Calculated properties

According to r2SCAN+rVV10, Zn<sub>0.69</sub>Ga<sub>0.19</sub>Sn<sub>0.12</sub>O<sub>1.215</sub> glass (remark: a learned potential made the glass) has a mean Born effective charge of gallium of 2.89 e, a mean Born effective charge of oxygen of -2.04 e, a mean Born effective charge of tin of 3.97 e and a mean Born effective charge of zinc of 2.12 e.
At the r2SCAN+rVV10 level, Hf<sub>0.5</sub>W<sub>0.27</sub>La<sub>0.23</sub>O<sub>2.155</sub> glass (remark: a learned potential made the glass) shows a mean Born effective charge of hafnium of 5.00 e, a mean Born effective charge of lanthanum of 4.43 e, a mean Born effective charge of oxygen of -2.33 e and a mean Born effective charge of tungsten of 5.62 e.